At the r2SCAN+rVV10 level, Bi2Se3 (P-3m1) shows an ionisation energy I of the free-standing layer of 6.20 eV, an electron affinity (EA) of a single layer of 5.00 eV, a monolayer thickness t (top to bottom atomic plane) of 7.00 Å, a monolayer strain on release from the crystal of -0.2 %, a bulk interlayer spacing of 9.97 Å and a shortest interatomic distance between layers of 3.83 Å.
At the r2SCAN+rVV10 level, Cd2SnBr6 (C2/m) shows an ionisation energy I of the free-standing layer of 6.54 eV, an electron affinity (EA) of a single layer of 3.43 eV, a monolayer thickness t (top to bottom atomic plane) of 3.34 Å, a bulk interlayer spacing of 6.32 Å and a shortest interatomic distance between layers of 3.68 Å.
According to r2SCAN+rVV10, Te2Se (Pnnm) has an ionisation energy I of the free-standing layer of 4.52 eV, an electron affinity (EA) of a single layer of 3.59 eV, a monolayer thickness t (top to bottom atomic plane) of 2.04 Å, a bulk interlayer spacing of 4.90 Å and a shortest interatomic distance between layers of 3.88 Å.
At the r2SCAN+rVV10 level, NbSe2ICl (P-1) shows an ionisation energy I of the free-standing layer of 5.41 eV, an electron affinity (EA) of a single layer of 4.12 eV, a monolayer thickness t (top to bottom atomic plane) of 4.36 Å, a bulk interlayer spacing of 6.70 Å and a shortest interatomic distance between layers of 3.60 Å.
According to r2SCAN+rVV10, AuBO3 (P21/c) has an ionisation energy I of the free-standing layer of 7.54 eV, an electron affinity (EA) of a single layer of 5.95 eV, a monolayer thickness t (top to bottom atomic plane) of 1.65 Å, a bulk interlayer spacing of 3.60 Å and a shortest interatomic distance between layers of 2.85 Å.
At the r2SCAN+rVV10 level, SnSe2 (R-3m) shows an ionisation energy I of the free-standing layer of 6.33 eV, an electron affinity (EA) of a single layer of 5.23 eV, a monolayer thickness t (top to bottom atomic plane) of 3.15 Å, a monolayer strain on release from the crystal of -0.2 %, a bulk interlayer spacing of 6.34 Å and a shortest interatomic distance between layers of 3.88 Å.
At the r2SCAN+rVV10 level, YSbI6 (C2) shows an ionisation energy I of the free-standing layer of 6.48 eV, an electron affinity (EA) of a single layer of 3.48 eV, a monolayer thickness t (top to bottom atomic plane) of 3.50 Å, a bulk interlayer spacing of 6.95 Å and a shortest interatomic distance between layers of 4.24 Å.
According to r2SCAN+rVV10, CrTaS4 (P2/m) has an ionisation energy I of the free-standing layer of 6.08 eV, an electron affinity (EA) of a single layer of 5.96 eV, a monolayer thickness t (top to bottom atomic plane) of 2.88 Å, a monolayer strain on release from the crystal of 0.0 %, a bulk interlayer spacing of 5.94 Å and a shortest interatomic distance between layers of 3.62 Å.
At the r2SCAN+rVV10 level, PbAt2 (R-3m) shows an ionisation energy I of the free-standing layer of 6.10 eV, an electron affinity (EA) of a single layer of 3.71 eV, a monolayer thickness t (top to bottom atomic plane) of 3.95 Å, a monolayer strain on release from the crystal of 0.0 %, a bulk interlayer spacing of 7.31 Å and a shortest interatomic distance between layers of 4.28 Å.
According to r2SCAN+rVV10, GeAsTe3 (P-31m) has an ionisation energy I of the free-standing layer of 5.13 eV, an electron affinity (EA) of a single layer of 4.10 eV, a monolayer thickness t (top to bottom atomic plane) of 3.74 Å, a monolayer strain on release from the crystal of -0.4 %, a bulk interlayer spacing of 7.11 Å and a shortest interatomic distance between layers of 3.95 Å.
According to r2SCAN+rVV10, YI2Cl (C2/m) has an ionisation energy I of the free-standing layer of 6.96 eV, an electron affinity (EA) of a single layer of 3.42 eV, a monolayer thickness t (top to bottom atomic plane) of 3.58 Å, a monolayer strain on release from the crystal of 0.2 %, a bulk interlayer spacing of 6.91 Å and a shortest interatomic distance between layers of 4.12 Å.
At the r2SCAN+rVV10 level, GaSiTe3 (P-31m) shows an ionisation energy I of the free-standing layer of 5.42 eV, an electron affinity (EA) of a single layer of 4.65 eV, a monolayer thickness t (top to bottom atomic plane) of 3.57 Å, a monolayer strain on release from the crystal of 0.0 %, a bulk interlayer spacing of 7.11 Å and a shortest interatomic distance between layers of 4.07 Å.
At the r2SCAN+rVV10 level, Sn3S2Cl2 (C2/m) shows an ionisation energy I of the free-standing layer of 5.64 eV, an electron affinity (EA) of a single layer of 3.51 eV, a monolayer thickness t (top to bottom atomic plane) of 3.96 Å, a bulk interlayer spacing of 5.35 Å and a shortest interatomic distance between layers of 3.32 Å.
At the r2SCAN+rVV10 level, Ra(NH3)2(BH4)2 (Pnc2) shows an ionisation energy I of the free-standing layer of 6.98 eV, an electron affinity (EA) of a single layer of 0.89 eV, a monolayer thickness t (top to bottom atomic plane) of 6.36 Å, a bulk interlayer spacing of 6.73 Å and a shortest interatomic distance between layers of 1.98 Å.